At the r2SCAN+U level, Br5Cs2FU (space group #8) shows a shortest U–F bond length of 2.07 angstrom, a shortest U–Br bond length of 2.77 angstrom, a shortest Cs–F bond length of 3.32 angstrom and a shortest Cs–Br bond length of 3.71 angstrom.
At the r2SCAN level, NiRhAs4 (space group P21/c) shows a shortest Ni–As bond length of 2.39 angstrom and a shortest Rh–As bond length of 2.46 angstrom.
At the r2SCAN level, KBeCrS3 (space group Cmcm) shows a shortest Be–S bond length of 2.07 angstrom, a shortest Cr–S bond length of 2.43 angstrom and a shortest K–S bond length of 3.18 angstrom.
According to r2SCAN, FeGeV (space group #12) has a shortest Fe–Ge bond length of 2.41 angstrom, a shortest V–Fe bond length of 2.53 angstrom and a nearest-neighbour V–V distance of 2.62 angstrom.
According to r2SCAN+rVV10, C12H21CuN2Si (space group #2) has a shortest H–C bond length of 1.08 angstrom, a nearest-neighbour C–C distance of 1.39 angstrom, a shortest N–C bond length of 1.40 angstrom, a shortest N–Si bond length of 1.69 angstrom and a shortest N–Cu bond length of 1.84 angstrom.
According to r2SCAN, Ag14AlSi (space group Amm2) has a shortest Ag–Al bond length of 2.81 angstrom, a shortest Ag–Si bond length of 2.81 angstrom and a nearest-neighbour Ag–Ag distance of 2.85 angstrom.
According to r2SCAN, MnRuY (space group #74) has a nearest-neighbour Mn–Mn distance of 2.59 angstrom, a shortest Mn–Ru bond length of 2.69 angstrom and a shortest Y–Ru bond length of 3.08 angstrom.
According to r2SCAN, Sr2Ni4SbAs3 (space group P-4m2) has a shortest Ni–As bond length of 2.43 angstrom, a shortest Ni–Sb bond length of 2.50 angstrom and a shortest Sr–Ni bond length of 3.17 angstrom.
At the r2SCAN+rVV10 level, Cl8H2PtTl (space group #12) shows a shortest H–Cl bond length of 1.35 angstrom, a shortest Pt–Cl bond length of 2.32 angstrom and a shortest Tl–Cl bond length of 2.81 angstrom.
According to r2SCAN, Al6GeRu5 (space group #71) has a shortest Ru–Al bond length of 2.50 angstrom and a shortest Al–Ge bond length of 2.73 angstrom.
According to r2SCAN, RbLiZnO2 (space group I-4m2) has a shortest Li–O bond length of 1.98 angstrom, a shortest Zn–O bond length of 1.98 angstrom and a shortest Rb–O bond length of 3.13 angstrom.
At the r2SCAN level, MoNi6W (space group #25) shows a nearest-neighbour Ni–Ni distance of 2.47 angstrom, a shortest Mo–Ni bond length of 2.49 angstrom and a shortest W–Ni bond length of 2.49 angstrom.
According to r2SCAN+rVV10, CsI6PbSc (space group #149) has a shortest Sc–I bond length of 2.90 angstrom, a shortest Pb–I bond length of 3.20 angstrom and a shortest Cs–I bond length of 3.75 angstrom.
According to r2SCAN, MnCoIr2 (space group I-4m2) has a shortest Co–Ir bond length of 2.62 angstrom and a shortest Mn–Ir bond length of 2.62 angstrom.
At the r2SCAN level, Al3C5Ti3 (space group #194) shows a shortest Al–C bond length of 1.85 angstrom and a shortest Ti–C bond length of 2.17 angstrom.
According to r2SCAN, Co2RuInN (space group P4/mmm) has a shortest Co–N bond length of 1.93 angstrom, a shortest Ru–N bond length of 2.03 angstrom and a shortest Ru–In bond length of 2.73 angstrom.